At the r2SCAN+SOC level, TiIr₃ (0001) (P6₃/mmc, hexagonal) (8.8 Å thick) shows an electronic DOS in a window of about ±0.2 eV centered on the Fermi energy of 1.113 states/eV per atom. At the r²SCAN level, Bi3Sb2S (C2/m) shows a K_0 of 59 GPa. At the GGA-PBEsol level, the (100) surface of Ag3In (I4/mmm) (4.2 Å film) shows a surface energy per unit area of 1.0 J/m². At the BEEF-vdW level, a neutral missing vanadium atom (site 1 of 3) in TiV₃In₂C₂ (P3m1, trigonal) (32-atom supercell, elemental reference states) (remark: doubtful: it includes the strain energy of another functional's geometry) shows an energy of formation of 2.9 eV. According to HSE06+D3(BJ), SbP₅ (Cm, monoclinic) has a computed largest E_g near the Fermi energy of 0.215 eV and a computed E_LUMO − E_HOMO of 0.215 eV. At the LDA level, a freestanding sheet of NbAsSe₅ (P2₁/m, monoclinic) (1-layer) shows an E_vac − E_F of 4.8 eV. At the TM level, neutral antisite In on the Pd sublattice in Sc₄Pd₂CuIn (R3̄m, rhombohedral) (32-atom supercell, elemental reference states) (remark: doubtful: it includes the strain energy of another functional's geometry) shows an energy of formation of 0.7 eV. At the r²SCAN level, Hf₂ZrC₂N (101̄0) (P3̄m1, trigonal) (5.6 Å thick) shows a surface energy per unit area of 3.9 J/m². At the r2SCAN+rVV10+SOC level, W on the Sn site in L12 Pt₃Sn (site fraction 1/8) shows an electronic DOS in a window of about ±0.4 eV centered on the Fermi energy of 0.410 states/eV per atom. According to MACE-MPA-0 (machine-learned potential), In3AlP2Sb2 (Cmm2) has a G_VRH of 22.37 GPa, a modulus of elasticity (Hill average) of 59.05 GPa, a maximum zone-centre phonon frequency ω_max of the modelled cell of 362.9 cm⁻¹, a ν_VRH of 0.320, a Vickers hardness (empirical model) of 3.378 GPa and a longitudinal sound speed in the polycrystalline material of 4.199 km/s. According to HSE, KAuS₃ (0 0 1) (C2/c, monoclinic) (3.4 Å thick) has a computed minimum direct band gap of 3.281 eV. According to GGA-PBEsol, Ca substituting for Zr in Ruddlesden-Popper Ba2ZrO4 (I4/mmm) (1 in 5) has a net spin magnetic moment per cell of 1.908 μ_B and a largest atomic spin magnetic moment of 0.314 μ_B. According to GGA-PBEsol, TiGeO₄ (1 0 0) (C2/m, monoclinic) (4.7 Å thick) has an ionization potential (IP) of 6.2 eV. At the r²SCAN level, La on the Sc site (site 1 of 2) in Lu₃ScO₆ (R3̄, rhombohedral) (site fraction 1/4) shows a unit-cell parameter a of 9.302 angstrom, a cell parameter along the c axis of 11.16 angstrom, an average bond length at the dopant site (6 nearest neighbors) of 2.331 angstrom and a lattice volume change on a per-atom basis of 3.261 %. At the r2SCAN+D3(BJ) level, Hf₃Sn₂S₇Se₃ (P3m1, trigonal) shows a unit-cell parameter a of 3.688 angstrom and a cell parameter along the c axis of 30.09 angstrom. According to GGA-PBEsol, a neutral missing Co atom in Ti₂Ir₂CoCuAl₂ (P4̄m2, tetragonal) (calculated in a cell of 32 atoms) has an electronic DOS in a window of about ±0.4 eV centered on the Fermi energy of 0.525 states/eV per atom, a spin polarization P close to the Fermi level of 10.99 %, a net spin magnetic moment per cell of 2.038 μ_B and a largest atomic spin magnetic moment of 0.997 μ_B.